DFT results

| Formula | Case | Functional | Remark | FM slab spin moment difference, coated minus uncoated [μB per molecule] |
|---|---|---|---|---|
| bare Co(0001) | ordered monolayer of the amine C12H27N (R-NH2 → RNH2*, R = dodecyl), 3.81 molecules per nm², 1 per cell | BEEF-vdW on rev-vdW-DF2 geometries | not checked against measurements; uncertain by about 0.2 μB | -0.2 |